Computed values

- Cs3Pr2PmS6 (space group C2/m), Tb_{Pr}: r2SCAN+rVV10 with HSE06 band edges unpaired electrons outside 4f shells (charge +2) 0.00, unpaired electrons outside 4f shells (charge +1) 1, unpaired electrons outside 4f shells (charge 0) 0.00
- monoclinic ZrO2 (space group P21/c), interstitial Co: r2SCAN with HSE06 band edges unpaired electrons (charge +4) 3, unpaired electrons (charge +3) 2, unpaired electrons (charge +2) 1, unpaired electrons (charge 0) 1, unpaired electrons (charge -1) 0.00